Calculated properties

Crystal & Functional & Remark & Result \\
\hline
CoAl(110) on Al2O3(100) (β-gallia structure) & r2SCAN+rVV10 with HSE06 band edges & - & Schottky barrier Φn 2.79 eV \\
amorphous B0.7Y0.3O1.5 on 4H-SiC & r2SCAN with hybrid band edges & a learned potential made the glass; this method failed a lab check: barrier for electrons & CBO (insulator minus the semiconductor) 1.94 eV \\
Cu(100)/SrN2O6(100) interface & r2SCAN+rVV10 with HSE06 band edges & this method failed a lab check: a barrier's change between two metals on one substrate & Schottky barrier Φn 0.744 eV; Schottky barrier Φp 5.04 eV \\
Cu(110)/InGaAs2(100) [zincblende (110)] interface & r2SCAN+rVV10 with HSE06 band edges & this method failed a lab check: a barrier's change between two metals on one substrate & Schottky barrier Φn 0.113 eV; Schottky barrier Φp 0.446 eV \\
Bi2O3(−101)–Ir(111) interface & r2SCAN+rVV10 with HSE06 band edges & - & Schottky barrier Φn 1.93 eV \\
Ni2Si(001)/InGaSb2(112) [zincblende (110)] interface & r2SCAN+rVV10 with HSE06 band edges & this method failed a lab check: a barrier's change between two metals on one substrate & Schottky barrier Φn -0.109 eV; Schottky barrier Φp 0.222 eV \\
PdCu3(100)/BaSrTi2O6(110) [perovskite (100)] interface & r2SCAN+rVV10 with HSE06 band edges & this method failed a lab check: a barrier's change between two metals on one substrate & Schottky barrier Φn 0.169 eV; Schottky barrier Φp 3.14 eV \\
monolayer InSe on Sn(100) & r2SCAN+rVV10 with HSE06 band edges & this method failed a lab check: a barrier's change between two contacts, against spectra & Schottky barrier Φn 0.244 eV; Schottky barrier Φp 2.17 eV \\
Zr-ended SrZrO3(010)–Os(0001) interface & r2SCAN+rVV10 with HSE06 band edges & - & Schottky barrier Φn 2.13 eV \\
ZrC(100)/HfSe3(001) interface & r2SCAN+rVV10 with HSE06 band edges & this method failed a lab check: a barrier's change between two metals on one substrate & Schottky barrier Φn 0.465 eV; Schottky barrier Φp 0.362 eV \\
Pm-3m LaB6(111) on R-3 NaBiO3(0001) & r2SCAN+rVV10 with HSE06 band edges & this method failed a lab check: a barrier's change between two metals on one substrate & Schottky barrier Φn -0.826 eV; Schottky barrier Φp 3.46 eV \\
Al2Hf2O7/4H-SiC stack & r2SCAN with hybrid band edges & a learned potential made the glass; this method failed a lab check: barrier for electrons & CBO (insulator minus the semiconductor) 1.24 eV \\
Al(100)/CoO(100) interface & r2SCAN+rVV10 with HSE06 band edges & this method failed a lab check: a barrier's change between two metals on one substrate & Schottky barrier Φn 2.07 eV; Schottky barrier Φp 1.54 eV \\
Ta on AlGaAs2(001) & r2SCAN with HSE06 band edges & this method failed a lab check: a barrier's change between two contacts on one III–V crystal; this method failed a lab check: a barrier's change between two nitrides or other such compounds on Si or Ge & Schottky barrier Φn 0.881 eV; Schottky barrier Φp 0.858 eV \\
Hf0.8Zr0.2O1.22N0.52/4H-SiC stack & r2SCAN with hybrid band edges & a learned potential made the glass; this method failed a lab check: barrier for electrons & CBO (insulator minus the semiconductor) 0.0100 eV \\
Ta2Si(101)/FeSi2(110) interface & r2SCAN+rVV10 with HSE06 band edges & this method failed a lab check: a barrier's change between two metals on one substrate & Schottky barrier Φn 0.968 eV; Schottky barrier Φp 0.655 eV \\
Cd–AlAs(001) interface & r2SCAN with HSE06 band edges & this method failed a lab check: a barrier's change between two contacts on one III–V crystal; this method failed a lab check: a barrier's change between two nitrides or other such compounds on Si or Ge & Schottky barrier Φn 1.38 eV; Schottky barrier Φp 0.611 eV \\
P63/mmc Nb2GaC(0001) on R-3m Sr3P2O8(0001) & r2SCAN+rVV10 with HSE06 band edges & this method failed a lab check: a barrier's change between two metals on one substrate & Schottky barrier Φn 4.49 eV; Schottky barrier Φp 3.04 eV \\
single-layer MoSe2/ZrSiSe & r2SCAN+rVV10 with HSE06 band edges & this method failed a lab check: a barrier's change between two contacts, against spectra & Schottky barrier Φn 1.20 eV; Schottky barrier Φp 0.605 eV \\
corundum-type In2O3(0001)–Pd(001) interface & r2SCAN+rVV10 with HSE06 band edges & - & Schottky barrier Φn 0.310 eV \\
Li2O(111)–Pt(111) interface & r2SCAN+rVV10 with HSE06 band edges & - & Schottky barrier Φn 5.47 eV \\
ZrSi2(021)/SrCuAs(11-20) interface, coincidence cell 3 & r2SCAN+rVV10 with HSE06 band edges & this method failed a lab check: a barrier's change between two metals on one substrate & Schottky barrier Φn 0.281 eV; Schottky barrier Φp 0.243 eV \\
Ti3O(0001)/MoSe2(0001) interface & r2SCAN+rVV10 with HSE06 band edges & this method failed a lab check: a barrier's change between two metals on one substrate & Schottky barrier Φn 0.568 eV; Schottky barrier Φp 0.833 eV \\
single-layer PtS2/Tl(10-10) & r2SCAN+rVV10 with HSE06 band edges & this method failed a lab check: a barrier's change between two contacts, against spectra & Schottky barrier Φn 0.696 eV; Schottky barrier Φp 1.95 eV \\